{"formula": "BaIr₄In₆(100) surface", "sg": "I-42m, No. 121", "case": "10.5 Å thick", "xc": "r²SCAN+SOC", "remark": "doubtful: it includes the strain energy of another functional's geometry", "surface energy [J/m2]": 1.35}
{"formula": "L10 VPt(101) surface", "case": "19.8 Å thick", "xc": "TM", "remark": "doubtful: it includes the strain energy of another functional's geometry", "surface energy [J/m2]": 2.74}
{"formula": "HfTiMoCu(110) surface", "sg": "P4mm, No. 99", "case": "9.1 Å thick", "xc": "DFT-r2SCAN", "surface energy [J/m2]": 2.10}
{"formula": "Fr₂NiCl₆(110) surface", "sg": "Fm-3m, No. 225", "case": "7.3 Å thick", "xc": "DFT-PBEsol", "surface energy [J/m2]": 0.11}